Calculated properties

Cr2Ta3 [R-3m]; PET-OMat-S (machine-learned potential); isotropic shear modulus μ (Hill approximation): 54.84 GPa; VRH Young's modulus: 150.9 GPa; c11: 267.4 GPa; c12: 172.0 GPa; c13: 173.6 GPa; c33: 251.5 GPa
ordered Si0.5Ge0.5 [P4322], +2.4% [001] uniaxial strain; GFN1-xTB (tight binding); V/N: 23.3 A^3/atom
Al5CoCu [Cm]; EAM (force field); K_0: 94 GPa
Al8CoFeMn2 [I4/mmm]; HISS; magnetization M: 0.33 Bohr magnetons per atom
Sn3Ge11 [R3m]; PET-OMAD-S (machine-learned potential); V/N: 25.2 A^3/atom
PdPtScZn [I-4m2]; DFT-r2SCAN (remark: without LO-TO splitting); highest phonon wavenumber at q = 0 (without LO–TO splitting): 260 1/cm
Hf5Cr [P4/mmm]; DFT-PBEsol; K_0: 116 GPa
CInTa2 [R3m]; DFT-r2SCAN; average DOS within approximately ±0.2 eV of the Fermi level: 0.382 states/eV per atom; Fermi velocity averaged over the Fermi surface: 5.202 10⁵ m/s
AlV4W [P4/mmm]; DFT-r2SCAN; a: 3.081 Å; c lattice constant: 8.823 Å; density: 8.219 g/cm³; mean nearest-neighbor separation: 2.588 Å; mean W–neighbor distance (14 nearest neighbors): 2.815 Å
GePbPt2Zr2 [R3m]; SevenNet-0 (machine-learned potential); wavenumber of the lowest-lying optical phonon at the Brillouin zone centre (negative if imaginary): 47.71 1/cm
AgCuGa2Se4 [I-42m], in the AgCuAl2Se4 lattice; PET-MAD-S 1.6+D3(BJ) (machine-learned potential) (remark: without LO-TO splitting); highest phonon wavenumber at q = 0 (without LO–TO splitting): 260 1/cm
Cr3Si-type Mo3Sn, ε_biax = +1.6% in the (110) plane; r2SCAN+SOC; average DOS within approximately ±0.2 eV of the Fermi level: 0.577 states/eV per atom; total energy per atom referenced to zero strain: 10.19 meV atom⁻¹; mean in-plane normal stress in the tension-positive convention: 6.023 GPa
BaSr2Te3 [P-3m1]; DFT-PBEsol; calculated lowest direct bandgap: 2.089 eV
O8PbSiSn2 [C2/m], in the Sn2GeSiO8 lattice; DFT-HSE06; calculated band gap: 3.13 eV
CGe2Si5 [Pmm2]; DFT-r2SCAN; average DOS within approximately ±0.2 eV of the Fermi level: 0.021 states/eV per atom
AgLi2Y3 [P4/mmm]; DFT-PBEsol; K_0: 42 GPa
ZrCu5 [P6/mmm]; DFT-PBEsol; ρ × λ parallel to the c axis: 7.095 10⁻¹⁶ Ω m²
HfOZr [P3m1]; DFT-HSE06; K_0: 183 GPa
PbSb4SnZn2 [I-4], 6 GPa; DFT (LDA); average DOS within approximately ±0.2 eV of the Fermi level: 0.062 states/eV per atom
CaPb2Te3 [Immm]; DFT-PBEsol; V/N: 32.9 A^3/atom
GaK3O8P2 [C2/m]; DFT-PBEsol; elastic Debye temperature θ_D: 474.8 K
Mg3ZnGe2O8 [R-3m]; DFT-PBEsol; calculated band gap: 2.35 eV
Sr4GeSe5 [I4]; MS2 (remark: doubtful: it includes the strain energy of another functional's geometry); formation energy from the elements: -1.76 eV per atom
MgNaO4V [Cmcm]; DFT-PBEsol; transverse elastic wave velocity in the polycrystal: 3.741 km s⁻¹; elastic Debye temperature θ_D: 544.5 K
ordered Mg0.5Hg0.5O [R-3m], -1.2% [0001] uniaxial strain; DFT-PBEsol; V/N: 13.3 A^3/atom
wolframite-type scandium tantalate; DFT-r2SCAN; formation energy from the elements: -3.49 eV per atom
Ba2N6TaV [Amm2]; BEEF-vdW; V/N: 17.1 A^3/atom
Na2O6SnTe [R3], +2% [0001] uniaxial strain; r2SCAN+D3(BJ)-ATM (remark: without LO-TO splitting); highest phonon wavenumber at q = 0 (without LO–TO splitting): 679 1/cm
AgCaF6Sc [P3]; vdW-DF2; c33: 139.5 GPa; c44: 40.99 GPa; Poisson's ratio from the Hill-averaged bulk and shear moduli: 0.330; longitudinal sound velocity v_l (polycrystalline): 5.565 km s⁻¹; transverse elastic wave velocity in the polycrystal: 2.803 km s⁻¹; elastic Debye temperature θ_D: 400.9 K
Al6CoCu2Ir2Ni [I4mm]; LAK (remark: doubtful: it includes the strain energy of another functional's geometry); formation energy from the elements: -0.60 eV per atom
GaSi3W2 [P4mm]; DFT-r2SCAN; phonon resistivity ρ_ph perpendicular to c at T = 300 K: 17.20 micro-ohm cm; c-axis ρ_e-ph at 300 K: 52.99 micro-ohm cm; electron-phonon coupling constant λ: 0.256; conduction-electron mean free path at 300 K: 8.690 nm
BiSeBr (bismuth selenobromide) [P21/m]; HSE06+D3; V/N: 32.8 A^3/atom